Computed values

YNiP2 (I-4m2), (100) surface, 5.7 Å film by DFT-PBEsol -> surface energy 1.78 J/m²
La6GaSn2 (P-62m), (10-10) surface, 7.1 Å film by AM05 (remark: doubtful: it includes the strain energy of another functional's geometry) -> surface energy 0.98 J/m²
RuRhNi2 (I-4m2), (100) surface, 7.2 Å film by BLYP (remark: doubtful: it includes the strain energy of another functional's geometry) -> surface energy 2.04 J/m²
CaHPZn (P63mc, No. 186), (11-20) facet, film 7.9 angstroms in thickness by DFT-PBEsol -> surface energy 0.82 J/m²
Au2Ga2Sn (P63/mmc, No. 194), (0001) facet, film 12.8 angstroms in thickness by DFT-PBEsol -> surface energy 0.86 J/m²
AsHf4PSb2 (P-3m1, No. 164), (11-20) facet, film 5.7 angstroms in thickness by PET-OMAD-S (machine-learned potential) -> surface energy 1.58 J/m²
MnFeSi (P-62m), (10-10) surface, 10.9 Å film by DFT (r2SCAN) -> surface energy 2.27 J/m²
MoNiRu (P21/m, No. 11), (010) facet, film 6.3 angstroms in thickness by DFT-PBEsol -> surface energy 2.83 J/m²
As3BiPd4 (Imm2, No. 44), (010) facet, film 18.0 angstroms in thickness by PET-MAD-S 1.6 (machine-learned potential) -> surface energy 0.96 J/m²
vacancy-ordered double perovskite Cs2SnBr6 (Fm-3m), (111) surface, 12.5 Å film by PET-MAD-S 1.6+D3(BJ) (machine-learned potential) -> surface energy 0.15 J/m²
CeGe2Rh2 (I4/mmm, No. 139), (100) facet, film 8.2 angstroms in thickness by SevenNet-0 (machine-learned potential) -> surface energy 1.14 J/m²
TiPt (P4/mmm), (110) surface, 17.7 Å film by DFT-PBEsol -> surface energy 2.45 J/m²
MgZn4Se5 (I-4), (100) surface, 18.0 Å film by BEEF-vdW (remark: doubtful: it includes the strain energy of another functional's geometry) -> surface energy 0.69 J/m²
L10 RhV, (101) facet, film 8.7 angstroms in thickness by WC (remark: doubtful: it includes the strain energy of another functional's geometry) -> surface energy 2.57 J/m²
Al2Co3Ti (Cmmm, No. 65), (010) facet, film 12.2 angstroms in thickness by PET-OMat-S (machine-learned potential) -> surface energy 2.06 J/m²
AlNi4ZnZr2 (P-3m1, No. 164), (10-10) facet, film 14.1 angstroms in thickness by HISS (remark: doubtful: it includes the strain energy of another functional's geometry) -> surface energy 2.41 J/m²
Nb8Sn (I4/mmm, No. 139), (100) facet, film 9.8 angstroms in thickness by DFT-PBEsol -> surface energy 2.75 J/m²
Au5Ta (P4/mmm, No. 123), (110) facet, film 6.2 angstroms in thickness by EAM (force field) -> surface energy 1.11 J/m²
Cs2Se4TlV (I-42m, No. 121), (100) facet, film 4.2 angstroms in thickness by DFT-PBEsol -> surface energy 0.19 J/m²
NZr2 (P-3m1, No. 164), (10-10) facet, film 8.5 angstroms in thickness by DFT (LDA) (remark: doubtful: it includes the strain energy of another functional's geometry) -> surface energy 2.67 J/m²
ordered Hg0.5Zn0.5Se (Cm, No. 8), (010) facet, film 10.3 angstroms in thickness by SG4 (remark: doubtful: it includes the strain energy of another functional's geometry) -> surface energy 0.23 J/m²
Cl6HgMnRb2 (Fm-3m, No. 225), (100) facet, film 10.8 angstroms in thickness by DFT (LDA) (remark: not the ground state; doubtful: it includes the strain energy of another functional's geometry) -> surface energy 0.38 J/m²
PbSr3Te4 (P4/mmm, No. 123), (110) facet, film 9.8 angstroms in thickness by DFT (r2SCAN) -> surface energy 0.32 J/m²
AuO2Rh (P63/mmc, No. 194), (10-10) facet, film 5.3 angstroms in thickness by hybrid DFT (HSE06) -> surface energy 1.11 J/m²